Calculated properties

Formula; Space group; System; Functional; Electron affinity [eV]
(311) GaMo4Te4Se4 surface; F-43m; Mo termination above 2 Se and Mo, from the bulk band edges; HSE06; 3.47
(101) rutile cobalt difluoride surface; -; F termination above Co, from the bulk band edges; HSE06; 2.71
(101) ordered Ge0.75Si0.25 surface; P-4m2; 2 Ge termination above GeSi, from the bulk band edges; r²SCAN; 4.37
(010) La6BO6N3 surface; Cmcm; 2 O termination above LaN, from the bulk band edges; r²SCAN; 2.94